DFT results

We ran r²SCAN on HSE06 geometries on Rh replacing Ga (RhGa) in α-gallium nitride (charge -1, spin 3/2, about C3v symmetry, nucleus: Ga with 4 N at 1.90 to 1.97 Å, 3.19 Å from the atom with the most spin, mean of 3 alike) (remark: the isotropic part lacks core polarization; in a test radical the isotropic part was over 25% off the all-electron value) and found that its Fermi contact term for ⁶⁹Ga is 4.25 MHz and its ⁶⁹Ga anisotropic hyperfine parameter b (A∥ = a + 2b) is -0.70 MHz.